HfWSi [Pnma]
functional: PBEsol
ΔH_f: -0.67 eV atom⁻¹

TaNbN2 [Pmma], 1 + 1 superlattice
functional: r2SCAN+rVV10
remark: doubtful: it includes the strain energy of another functional's geometry
ΔH_f: -1.39 eV atom⁻¹

CoRuCuAl₂ [P4mm], (1,1) superlattice
functional: rev-vdW-DF2
remark: doubtful: it includes the strain energy of another functional's geometry
ΔH_f: -0.34 eV atom⁻¹

Pb2Cd2S3Se [R3m]
functional: MS1
remark: doubtful: it includes the strain energy of another functional's geometry
ΔH_f: -0.47 eV atom⁻¹

BaAg₂SbAs [I4mm], (1,1) superlattice
functional: r2SCAN
ΔH_f: -0.56 eV atom⁻¹

Cs₂Al₂BiAsH₂ [P3m1], (1,1) superlattice
functional: TPSS
ΔH_f: -0.34 eV atom⁻¹

PbSiGe₆C₂ [Imm2], (1,1) superlattice
functional: r2SCAN-L
remark: doubtful: it includes the strain energy of another functional's geometry
ΔH_f: 0.47 eV atom⁻¹

SrSe₂Te [P4̄2₁m]
functional: PBEsol
ΔH_f: -1.01 eV atom⁻¹